Simulation summary

According to r2SCAN+D4, Sb4Se3Te3 [Pm] (remark: doubtful: the gap is so narrow that the bands may be inverted) has a hole effective mass (harmonic mean over directions) of 0.261 mₑ.
According to BLYP+D4, SrBiSbO6 [P312, no. 149] has a hole effective mass (harmonic mean over directions) of 3.649 mₑ, a G_H of 42.03 GPa, an E_VRH of 108.2 GPa, a maximum zone-centre phonon frequency ω_max of the modelled cell of 603.6 cm-1, an excess enthalpy over a mechanical mixture of P-31m SrBi2O6 and P-31m SrSb2O6 of 3.487 meV atom⁻¹ and a Poisson's ratio (Voigt–Reuss–Hill average) of 0.286.
At the rev-vdW-DF2 level, a sheet of Sn4SSe2Te [Pm] (1 layer) shows a hole effective mass (harmonic mean over directions) of 0.171 mₑ.
According to AM05, Ba2HfZrSO5 [Imma, no. 74] has a hole effective mass (harmonic mean over directions) of 0.922 mₑ.